3C-SiC (F-43m), Ca on C's site, charge +3, 1 unpaired electron, Ca relaxed off the site / PBEsol (partly with r²SCAN force constants) + T-matrix (remark: not checked against measurements; the defect's scattering is probably a little low; a charged defect's resonance can depend on the cell's size; leaves out scattering by the defect's spin or reorientation; from a small supercell, whose images affect the defect strongly) / lowest resonant phonon-scattering frequency (sharp or broad, from the scattering phase shifts) 3.3 THz